Calculated properties

Crystal & Symmetry & Functional & Result \\
\hline
KCoIrSe3 & P21/m & r2SCAN shifted to the HSE06 gap & theoretical absorption onset energy minus bandgap 0.10 eV; direct optical absorption onset E_onset at 10 μm⁻¹ 2.26 eV; optical absorption coefficient for vertical transitions at a wavelength of 589 nm 8.6 per μm; ideal solar cell efficiency for a 0.5 μm thick absorber with direct absorption only 21.3 % \\
Cu15Zn4In & P4/mmm & DFT-r2SCAN & DOS at the Fermi level 0.27 per eV per atom \\
Ti6FeNi & I4/mmm & DFT-r2SCAN & avg. spin mag. moment per Fe integration sphere 1.19 μ_B \\
SrAu₅In & I4̄m2, #119 & DFT-r2SCAN & reflection dip wavelength λ_dip 690 nm; R_min at the reflectivity dip 66 % \\
Pu2O(PO4)2 & Cmce & DFT-r2SCAN & magnetisation μ_0M 0.47 T \\
W₃MoSe₄S₄ & P3m1, #156 & r2SCAN+rVV10 shifted to the HSE06 gap & theoretical absorption onset energy minus bandgap 0.74 eV; direct optical absorption onset E_onset at 10 μm⁻¹ 2.24 eV; optical absorption coefficient for vertical transitions at a wavelength of 589 nm 7.4 per μm; ideal solar cell efficiency for a 0.5 μm thick absorber with direct absorption only 13.8 % \\
Ho₃GaS₆ & Cmc2₁, #36 & DFT-r2SCAN & mean Bader effective charge Q_B of Ho 1.99 e; mean Bader effective charge Q_B of Ga 1.31 e; mean Bader effective charge Q_B of S -1.21 e \\
Th₆Sb₃AsP₂ & C2/m, #12 & r2SCAN+rVV10 & mean ε2 over 800–2500 nm (interband only, no Drude term) 25 \\